First-principles data

Q: What does PBE+D3 give for ZnCdSi2O6 [Cm, no. 8] (-0.75% (010) biaxial strain) (remark: doubtful)?
A: The hole effective mass (harmonic mean over directions) is 0.879 mₑ.